With HSE, we obtain for a Sr dopant on a Hf site (SrHf) in polar orthorhombic hafnium oxide (No. 29) (charge -1, spin 1/2, about C1 symmetry, nucleus: Hf with 7 O at 2.02 to 2.24 Å, 2.08 Å from the atom with the most spin) (remark: this charge is never the stable one; the electron may be partly the host's own) a net spin on the atom (in its Voronoi cell) of -0.013 electrons, a net s spin on the atom (in its PAW sphere) of -0.001 electrons, a net p spin on the atom (in its PAW sphere) of -0.001 electrons and a net d spin on the atom (in its PAW sphere) of -0.013 electrons.